DFT results

Q: What does LAK give for Y<sub>2</sub>Ni<sub>2</sub>Ga in Immm, no. 71 (r²SCAN geometry, a < b < c setting)?
A: The ballistic conductance per unit area across the (111) plane is 0.542 ×10¹⁵ S/m².

Q: What does B2GP-PLYP-D3(BJ)//ωB97X-D3(BJ) give for the gas-phase dissociative electron attachment e⁻ + AsH2Me → AsHMe + H⁻ (remark: not checked against measurements)?
A: The minimum energy thermochemically required for the reaction at 0 K is 2.49 eV.